Simulation summary

Calculations on C4H10CuN2O4 in C2/m, No. 12 with r2SCAN+rVV10 yield a bulk over shear modulus of 3.00, a longitudinal sound speed of 4.65 km/s, a transverse sound speed of 2.23 km/s, a mean sound speed of 2.51 km/s, a Debye temperature of 371 K and a minimum lattice thermal conductivity of 1.2 W/(m K).
With r2SCAN+rVV10, we obtain for CsLaFeZr6Cl18 in P-31c a bulk over shear modulus of 1.95, a longitudinal sound speed of 3.23 km/s, a transverse sound speed of 1.78 km/s, a mean sound speed of 1.98 km/s, a Debye temperature of 197 K and a minimum lattice thermal conductivity of 0.42 W/(m K).
With r2SCAN, we obtain for GaIrSrZn2 in P4/mmm, No. 123 (remark: metallic, and in good metals electrons carry most of the heat) a bulk over shear modulus of 3.21, a longitudinal sound speed of 4.06 km/s, a transverse sound speed of 1.91 km/s, a mean sound speed of 2.15 km/s, a Debye temperature of 227 K and a minimum lattice thermal conductivity of 0.56 W/(m K).
Calculations on Mn3Ni2O24P6W in P1, No. 1 with r2SCAN+U yield a bulk over shear modulus of 2.89, a longitudinal sound speed of 6.43 km/s, a transverse sound speed of 3.12 km/s, a mean sound speed of 3.51 km/s, a Debye temperature of 454 K and a minimum lattice thermal conductivity of 1.3 W/(m K).
With r2SCAN, we obtain for B2CuY2 in Cmmm, No. 65 (remark: metallic, and in good metals electrons carry most of the heat) a bulk over shear modulus of 1.87, a longitudinal sound speed of 5.57 km/s, a transverse sound speed of 3.11 km/s, a mean sound speed of 3.46 km/s, a Debye temperature of 409 K and a minimum lattice thermal conductivity of 1.0 W/(m K).
Calculations on Ir2LaMg3PtY2 in Amm2, No. 38 with r2SCAN (remark: metallic, and in good metals electrons carry most of the heat) yield a bulk over shear modulus of 2.63, a longitudinal sound speed of 4.04 km/s, a transverse sound speed of 2.03 km/s, a mean sound speed of 2.28 km/s, a Debye temperature of 245 K and a minimum lattice thermal conductivity of 0.59 W/(m K).
Calculations on CuPdSnY in F-43m, No. 216 with r2SCAN (remark: metallic, and in good metals electrons carry most of the heat) yield a bulk over shear modulus of 3.86, a longitudinal sound speed of 4.16 km/s, a transverse sound speed of 1.83 km/s, a mean sound speed of 2.06 km/s, a Debye temperature of 232 K and a minimum lattice thermal conductivity of 0.62 W/(m K).
With r2SCAN, we obtain for Mo2Ni3Pt4 in C2/m, No. 12 (remark: metallic, and in good metals electrons carry most of the heat) a bulk over shear modulus of 2.43, a longitudinal sound speed of 5.21 km/s, a transverse sound speed of 2.69 km/s, a mean sound speed of 3.01 km/s, a Debye temperature of 375 K and a minimum lattice thermal conductivity of 1.0 W/(m K).